Formula  System  Functional  Remark  Result
amorphous In-Ga-Zn oxide (In:Ga:Zn = 1:2:1)  O atom (neighbours Ga at 1.85 Å (which has 5 O), Zn at 1.91 Å (4 O), In at 2.13 Å (7 O)), defect-free, quenched sample 2, 1 eV broadening, energy scale calibrated to ZnO's measured peak  r²SCAN with a full core hole  not checked against measurements; a learned potential made the glass  O K-edge XANES peak height (absolute cross section, peak 1 of 4) 1.22 Mb; σ_peak (O K-edge, 2nd of 4 peaks) 0.80 Mb; O K-edge absorption cross section at the 3rd of 4 peaks 0.60 Mb; oxygen K-edge X-ray absorption cross section at peak 4 of 4 0.47 Mb
gas-phase reaction As(NEt2)3 → As(NHEt)(NEt2)2 + C2H4  -  PBE0-D3(BJ)  not checked against measurements  reaction enthalpy ΔHr at T = 298 K 85.6 kJ/mol; reaction entropy at 298 K and 1 bar 174 J/(mol K)